First-principles data

When Ba$_5$Re$_3$O$_{15}$(NO$_3$) (space group P6$_3$cm, hexagonal) is calculated with r2SCAN with spin–orbit coupling, the valence-band spin splitting Δ$_v$ is 0.00 meV and the conduction-electron spin splitting is 0.00 meV. We ran r2SCAN with spin–orbit coupling on KSr$_2$SbBr$_8$ (space group P2/m, monoclinic) and found that its valence-band spin splitting Δ$_v$ is 0.00 meV, its valence-band spin-splitting strength α$_v$ is 0.00 eV Å, its conduction-electron spin splitting is 0.00 meV and its CB spin-splitting coefficient α is 0.00 eV Å. We ran r2SCAN with spin–orbit coupling on ZnO and found that its valence-band spin splitting Δ$_v$ is 0.00 meV and its conduction-electron spin splitting is 0.00 meV. When monoclinic Tl3CeF7 (space group Cm) is calculated with r2SCAN with spin–orbit coupling, the valence-band spin splitting Δ$_v$ is 0.00 meV and the conduction-electron spin splitting is 12 meV. When Ag$_3$AsS$_3$ (space group C2/c, monoclinic) is calculated with r2SCAN with spin–orbit coupling, the valence-band spin splitting Δ$_v$ is 0.00 meV, the valence-band spin-splitting strength α$_v$ is 0.00 eV Å, the conduction-electron spin splitting is 0.00 meV and the CB spin-splitting coefficient α is 0.00 eV Å. When RbAlBr$_4$ (space group Pnma, orthorhombic) is calculated with r2SCAN with spin–orbit coupling, the valence-band spin splitting Δ$_v$ is 0.00 meV, the valence-band spin-splitting strength α$_v$ is 0.00 eV Å, the conduction-electron spin splitting is 0.00 meV and the CB spin-splitting coefficient α is 0.00 eV Å. We ran r2SCAN with spin–orbit coupling on Cs$_2$MgH$_4$ (space group I4/mmm, tetragonal) and found that its valence-band spin splitting Δ$_v$ is 0.00 meV, its valence-band spin-splitting strength α$_v$ is 0.00 eV Å, its conduction-electron spin splitting is 0.00 meV and its CB spin-splitting coefficient α is 0.00 eV Å. When BaAl(BO3)F2 (space group P-62c) is calculated with r2SCAN with spin–orbit coupling, the valence-band spin splitting Δ$_v$ is 6 meV and the conduction-electron spin splitting is 0.00 meV. We ran r2SCAN with spin–orbit coupling on C9H6BrNO2 (space group P21/c) and found that its valence-band spin splitting Δ$_v$ is 0.00 meV, its valence-band spin-splitting strength α$_v$ is 0.00 eV Å, its conduction-electron spin splitting is 0.00 meV and its CB spin-splitting coefficient α is 0.00 eV Å. We ran r2SCAN with spin–orbit coupling on K$_2$TiSi$_3$O$_9$ (space group R3, rhombohedral) and found that its valence-band spin splitting Δ$_v$ is 0.00 meV, its conduction-electron spin splitting is 19 meV and its CB spin-splitting coefficient α is 0.12 eV Å. When BaYSe2F (space group P4/mmm) is calculated with r2SCAN with spin–orbit coupling, the valence-band spin splitting Δ$_v$ is 0.00 meV, the valence-band spin-splitting strength α$_v$ is 0.00 eV Å, the conduction-electron spin splitting is 0.00 meV and the CB spin-splitting coefficient α is 0.00 eV Å. When C$_{42}$H$_{30}$N$_2$O$_2$ (space group P-1, triclinic) is calculated with r2SCAN with spin–orbit coupling, the valence-band spin splitting Δ$_v$ is 0.00 meV, the valence-band spin-splitting strength α$_v$ is 0.00 eV Å, the conduction-electron spin splitting is 0.00 meV and the CB spin-splitting coefficient α is 0.00 eV Å.